According to r2SCAN+rVV10, scandium thiophosphate (P21/c) has an electron mass within layers of 1.6 m_e, an electron density of states mass of 2.4 m_e, an effective density of conduction states at 300 K of 9.6e+19 per cm³, a distance to the next conduction band of 0.06 eV, a hole mass of 1.6 m_e and a hole mass within layers of 1.2 m_e. According to r2SCAN meta-GGA, LaMnN3 (C2/m) has a hole mass (along b) of 1.6 m_e, a hole mass (at 17° from the normal to the ab plane) of 5.0 m_e and a hole mass (at 17° from a) of 37 m_e.